DFT results

Within HSE06, C4MoSi2V [#156] is found to have an average DOS within approximately ±0.2 eV of the Fermi level of 0.291 states/eV per atom, a G_Hill of 72.93 GPa, an E_Hill of 198.4 GPa, an elastic modulus C11 of 385.0 GPa, an elastic modulus C12 of 159.2 GPa and an elastic modulus C13 of 146.5 GPa.
Within r2SCAN, Cu5Sn [#155] is found to have an average DOS within approximately ±0.2 eV of the Fermi level of 0.275 states/eV per atom.
Al3Ir [#13] was studied in LDA, where its average DOS within approximately ±0.2 eV of the Fermi level equals 0.290 states/eV per atom.
Within HSE06, Cd3Pt [#123] is found to have an average DOS within approximately ±0.2 eV of the Fermi level of 0.264 states/eV per atom.
GaSrZn [#44] was studied in HSE03+SOC, where its average DOS within approximately ±0.2 eV of the Fermi level equals 0.361 states/eV per atom.
Within BLYP, NaSe [#71] is found to have an average DOS within approximately ±0.2 eV of the Fermi level of 0.469 states/eV per atom and a Fermi velocity averaged over the Fermi surface of 5.150 10⁵ m/s.
Ni2GaAl [Fm-3m] was studied in r2SCAN, where its average DOS within approximately ±0.2 eV of the Fermi level equals 0.414 states/eV per atom, its Fermi velocity averaged over the Fermi surface equals 7.300 10⁵ m/s, its Drude ħω_p (rms average over x, y and z) equals 7.339 eV and its ⟨ρλ⟩ (orientational average) equals 7.209 10⁻¹⁶ Ω m².
Ag4CuPd [#12] was studied in HSE06, where its average DOS within approximately ±0.2 eV of the Fermi level equals 0.262 states/eV per atom.
AgTi3 [#223] was studied in OFR2, where its average DOS within approximately ±0.2 eV of the Fermi level equals 1.139 states/eV per atom.
Within HSE06, CdCuLu [#194] is found to have an average DOS within approximately ±0.2 eV of the Fermi level of 0.495 states/eV per atom, a G_Hill of 20.20 GPa, an E_Hill of 55.16 GPa, a Voigt-Reuss-Hill Poisson ratio ν_VRH of 0.365, a longitudinal wave velocity of the polycrystalline aggregate of 3.175 km/s and a transverse sound velocity vt of the polycrystalline aggregate of 1.462 km/s.
AgPd6Pt [#225] (fixed PtPd6Cu cell) was studied in r2SCAN, where its average DOS within approximately ±0.2 eV of the Fermi level equals 1.360 states/eV per atom.
Within LDA, MoPt2-type Pt2V ((010) biaxial strain, ε = -2.25%) is found to have an average DOS within approximately ±0.2 eV of the Fermi level of 0.654 states/eV per atom and a Fermi velocity averaged over the Fermi surface of 4.982 10⁵ m/s.
Within HSE03, AgAlMo5Ti [#25] is found to have an average DOS within approximately ±0.2 eV of the Fermi level of 0.712 states/eV per atom.
Within HSE12s, AlIn2Y [#123] (remark: doubtful) is found to have an average DOS within approximately ±0.2 eV of the Fermi level of 0.463 states/eV per atom and a Fermi velocity averaged over the Fermi surface of 5.503 10⁵ m/s.
SiSnTi2 [#119] (fixed Ti2AlSn cell) was studied in HSE06, where its average DOS within approximately ±0.2 eV of the Fermi level equals 0.588 states/eV per atom and its Fermi velocity averaged over the Fermi surface equals 3.847 10⁵ m/s.
AlCr6Ge [#200] (fixed Mo6AlGe cell) was studied in LDA, where its average DOS within approximately ±0.2 eV of the Fermi level equals 0.860 states/eV per atom.
Within PBEsol, Ir4Mg3Zr [#123] is found to have an average DOS within approximately ±0.2 eV of the Fermi level of 0.358 states/eV per atom, a G_Hill of 83.83 GPa, an E_Hill of 216.5 GPa, an elastic modulus C11 of 301.4 GPa, an elastic modulus C12 of 85.90 GPa and an elastic modulus C13 of 135.5 GPa.
AuIr2Mg6 [#164] was studied in PBEsol, where its average DOS within approximately ±0.2 eV of the Fermi level equals 0.409 states/eV per atom, its G_Hill equals 20.61 GPa, its E_Hill equals 57.30 GPa, its elastic modulus C11 equals 167.8 GPa, its elastic modulus C12 equals 71.51 GPa and its elastic modulus C13 equals 35.74 GPa.
LuScSe2 [#123] was studied in r²SCAN+rVV10, where its average DOS within approximately ±0.2 eV of the Fermi level equals 0.527 states/eV per atom and its Fermi velocity averaged over the Fermi surface equals 7.119 10⁵ m/s.
Within r2SCAN, Hf2MnVPt4 [Cmmm] is found to have an average DOS within approximately ±0.2 eV of the Fermi level of 0.523 states/eV per atom, a spin polarisation near the Fermi level of 11.21 % and a largest atomic spin magnetic moment of 4.082 Bohr magnetons.
Within HSE06, AlPd2Y [#194] (pressurized to 6 GPa) is found to have an average DOS within approximately ±0.2 eV of the Fermi level of 0.449 states/eV per atom.
Within MS1, AsZr [#160] is found to have an average DOS within approximately ±0.2 eV of the Fermi level of 0.239 states/eV per atom, a Fermi velocity averaged over the Fermi surface of 3.274 10⁵ m/s and a total energy with respect to the P63/mmc structure of 31.48 meV per atom.
Within r2SCAN, AlCu4Ti [#65] is found to have an average DOS within approximately ±0.2 eV of the Fermi level of 0.289 states/eV per atom.
NiSiTa [#216] was studied in HISS, where its average DOS within approximately ±0.2 eV of the Fermi level equals 0.449 states/eV per atom, its Fermi velocity averaged over the Fermi surface equals 5.694 10⁵ m/s, its G_Hill equals 90.65 GPa, its E_Hill equals 238.7 GPa, its elastic modulus C11 equals 327.5 GPa and its elastic modulus C12 equals 161.3 GPa.